First-principles data

- zinc blende GeSi, substitutional Hf on the Ge site (Hf_Ge), ordered cell, q = 0, Hf relaxed off-site, n_def = 1e20 cm⁻³: HSE06 (partly with r2SCAN force constants) + T-matrix and Boltzmann transport (remark: the same calculation in r2SCAN missed its lab check; from a small supercell, whose images affect the defect strongly; the real, disordered material conducts heat much less well) κL at 200 K 40.0 W/mK, κL at 400 K 25.0 W/mK, κL at 600 K 19.7 W/mK
- tetragonal Au2BaSn2 in P4/nmm, No. 129, r2SCAN-relaxed structure: r2SCAN areal ballistic conductance for transport normal to the (001) plane 0.283 ×10¹⁵ S/m², areal ballistic conductance for transport normal to the (100) plane 0.540 ×10¹⁵ S/m², areal ballistic conductance for transport normal to the (110) plane 0.524 ×10¹⁵ S/m², areal ballistic conductance for transport normal to the (101) plane 0.520 ×10¹⁵ S/m², areal ballistic conductance for transport normal to the (111) plane 0.512 ×10¹⁵ S/m²
- gas-phase dissociation BMe(OEt)⁺ → B(OEt)⁺ + CH3: ωB97M-V//ωB97X-D3(BJ) (remark: not checked against measurements) dissociation energy at 0 K 5.69 eV
- non-crystalline Si3N4 with 4.3 surface NH2 and 4.3 surface NH per square nanometer, reaction N-H* + HfCpCl3 → N-Hf(C5H5)Cl2* + HCl (HfCpCl3 = trichloro(cyclopentadienyl)hafnium), surface cell area 1.16 nm²: r2SCAN+rVV10 (remark: not checked against measurements; its edge-sharing tetrahedra may be unusually reactive; one patch of a glass that a learned potential made; the adsorbed by-product has given its proton to another atom; the slab has a lower form) reaction energy from the separated reactants to the adsorbed products -0.91 eV, product desorption energy 0.69 eV
- the gas-phase dissociative ionization e⁻ + InH2(NEt2) → InH(NEt2) + H⁺ + 2 e⁻: CCSD(T)//ωB97X-D3(BJ) (remark: not checked against measurements) thermodynamic energy threshold E_thr at 0 K 16.64 eV
- Si(111) with a full layer of F, one on each top Si atom, etch step (*Si)SiF3 → *SiF + SiF2(g) (SiF2 leaving; once the site has reacted with 2 F2), 1.15 nm² supercell: r2SCAN+rVV10 (remark: not checked against measurements; an adsorbed atom starts beneath the surface) reaction energy to the adsorbed products, before desorption 1.61 eV
- L12 Pd3Sn, r2SCAN-relaxed structure: LAK + Boltzmann transport with a constant mean free path (remark: the same calculation in r2SCAN missed its lab check) ordinary RH (295 K, B → 0) 30.8 ×10⁻¹⁰ m³/C
- hydrolysis of the Ge–Ge bond in the SiGe cluster model GeH(GeH3)(SiH3)-GeH3 in aqueous solution, direct mechanism in pure water, no adduct, 3 extra explicit H2O: ωB97M-V/SMD//B3LYP-D4 (remark: this method missed its lab check) electronic energy of the pre-reaction complex with respect to the separated reactants -24.8 kJ mol⁻¹, electronic energy of the first transition state relative to the separated reactants (2 Ge-O bonds form and Ge-Ge breaks) 142.2 kJ/mol, ΔE_elec of the intermediate (bond ruptured, new substituent on the central atom) relative to infinitely separated reactants 121.9 kJ mol⁻¹, electronic energy of the second transition state (Ge–O bond breaking with hydrogen transfer) with respect to the isolated reactants 134.6 kJ mol⁻¹, relative electronic energy of the product complex (separated reactants set to zero) 6.3 kJ mol⁻¹
- gaseous Ta(NEt2)2, name: bis(diethylamido)tantalum: PBE0-D3(BJ)//ωB97X-D3(BJ) (remark: not checked against measurements) vertical ionization potential 5.42 eV
- the gas-phase dissociation InH2Et → InHEt + H: B2GP-PLYP-D3(BJ)//ωB97X-D3(BJ) (remark: not checked against measurements) ΔE_diss(0 K) 2.91 eV
- bare (110)-oriented molybdenum surface, intact adsorbed SiF4, 0.89 nm⁻² coverage: r2SCAN on r2SCAN+rVV10 geometries (remark: at best metastable, as a reacted form is lower) work function with the adsorbate present 5.08 eV
- amorphous SiN:H network in which H makes up 20% of the atoms (Si44N62H26 cell), reaction Si-H + HBr → Si-Br + H2 of one molecule with one Si-H bond, one representative bond, length 1.48 Å, reacting Si center with 1 H and 3 N neighbors, departing H with 1 Si: rev-vdW-DF2 on r2SCAN+rVV10 geometries (remark: the same calculation in r2SCAN+rVV10 missed its lab check on reaction energies; the glass is a bond-switching model) E(reacted glass) + E(gas-phase by-product) − E(pristine glass) − E(gas-phase reactant) -0.01 eV
- wurtzite-type GaN with scandium substituted on 16.7% of the cation sites, (0001) layer, +1% biaxial strain, one quasi-random Ga40Sc8N48 structure, lowest polarization-inversion path found with no constraint on the path, 48 formula units: r2SCAN+rVV10 (remark: not checked against measurements) polarization switching barrier 99.1 meV per formula unit
- surface reaction CH2CH_ads → CH2_ads + CH_ads at the N/Ti-terminated (100) surface of TiN: harmonic transition-state theory on optB88-vdW//rev-vdW-DF2 (remark: the same calculation in rev-vdW-DF2 missed its lab check on barriers) log10(kf/s⁻¹) at 200 °C -11.1, log10(kf/s⁻¹) at 300 °C -7.1, log10(kf/s⁻¹) at 400 °C -4.2, log10(k_rev/s⁻¹) at 300 °C, per site at unit coverages 9.4
- FeSi-type AlPd, r2SCAN-relaxed structure: HSE06 + Boltzmann transport with a constant relaxation time (remark: the same calculation in r2SCAN missed its lab check on Hall coefficients for a constant mean free path) ordinary RH (295 K, B → 0) 1.84 ×10⁻¹⁰ m³/C
- gas-phase dissociation IrCp(PF3)⁻ → IrCp + PF3⁻: ωB97M-V//ωB97X-D3(BJ) (remark: not checked against measurements) dissociation energy at 0 K 4.87 eV
- unsupported (101) nanosheet comprising 8 cationic layers of orthorhombic Pca21-Hf0.5Zr0.5O2, polar c axis, alternating Hf/Zr planes, 2 × (F⁻ added to the positive face, O → F on the negative face) per 37 Å² surface cell: HSE06 on r2SCAN+rVV10 geometries (remark: not checked against measurements; it may have no barrier to the lower form; only metastable; the k-mesh can miss a band edge) EA (bulk band edge, positive polar face) 1.15 eV, bulk-referenced electron affinity (negative polarization face) 2.36 eV
- trigonal NTa2 in P-3m1, No. 164: LAK (remark: not checked against measurements) SF, summed over both spins 31.7 Å⁻², ⟨vF⟩ 8.14 ×10⁵ m/s, density of states at the Fermi level 0.364 states/(eV atom)
- monoclinic HfO2(001) slab supported on non-crystalline SiO2, Si atom (bonded to 4 O at 1.59 to 1.66 Å; 1.5 Å from the defect's centre; 1.0 Å into the amorphous SiO2 from the interface) at an O vacancy (charge +2; 0.2 Å into the monoclinic HfO2 from the interface) in a stack: PBEsol ΔSCF on HSE06 geometries (remark: atoms' shifts narrowly missed their lab check; one small model of the interface; includes a wider rearrangement of the stack; atoms move off their sites; the defect has rebonded away from its first site; not converged with the cell's size; the frozen core made Si's shifts 12% too large in test molecules) ΔBE(Si 2p) vs. the interior mean of defect-free amorphous SiO2 -0.02 eV, Si 2p core-level shift in the initial-state approximation, relative to the average for atoms inside the amorphous SiO2 in the absence of the defect 0.47 eV, final-state shift ΔEFS(Si 2p) vs. the mean line inside a-SiO2 without the defect -0.49 eV
- tetragonal Si2W in I4/mmm, No. 139, freestanding [110]-oriented nanowire, 0.48 nm in diameter,, 6 atoms per unit cell, composition W2Si4, T = 300 K, transport along the wire axis: r2SCAN (remark: not checked against measurements; partly reconstructed from the ideal cut; magnetic here, unlike the bulk, perhaps spuriously; another spin state competes) G_ball (ΔEF = -0.2 eV) 2.52 G₀, G_ball (ΔEF = -0.1 eV) 2.36 G₀, G_ball (ΔEF = +0.1 eV) 1.78 G₀, G_ball (ΔEF = +0.2 eV) 2.52 G₀
- the aqueous cleavage of the Ga-P bond of Ga(OH)2(H2O)-PH2 (a cluster model of GaP) by HF, 1 further explicit water, etchant at 1 mol/L, a path on which the metal first binds the new group: ωB97M-V/SMD//B3LYP-D4 (remark: this method missed its lab check; the metal has fewer neighbors than in many solids, so may react far more easily than its film; the metal may hold too few waters; ωB97M-V's barriers on metals are below measured ones) Gibbs free energy of activation ΔG‡ at 25 °C for the greatest climb from the reactants or any previously reached minimum 69.9 kJ mol⁻¹, log10 of the pseudo-first-order Eyring rate constant per bond in s⁻¹ at 25 °C and 1 mol/L etchant 0.6
- bare (110)-oriented tungsten surface, surface W atom (bonded to H and 10 W; level with the adsorbate-free surface's top heavy atom; one of 2 alike) beside reacted PhSH (split into C6H5S (on W) and H (on W)), 0.88 nm⁻² coverage: r2SCAN+rVV10 (remark: other products may be lower) tungsten–hydrogen bond length 1.91 Å, shortest W-W bond distance 2.66 Å, d_max(W–W) 3.19 Å
- TiF2Cl + F⁻ channel of DEA to gaseous TiF3Cl: B2GP-PLYP-D3(BJ)//ωB97X-D3(BJ) (remark: not checked against measurements) thermodynamic energy threshold E_thr at 0 K 2.25 eV
- fragmentation of surface-bound Ti(CH2)Cl3 into surface-bound TiCl3 and CH2 on the Si-terminated (021) plane of C49-type TiSi2 (a shortest, b longest): r2SCAN+rVV10//rev-vdW-DF2 (remark: the same calculation in rev-vdW-DF2 missed its lab check) forward activation barrier from the adsorbed reactant 0.41 eV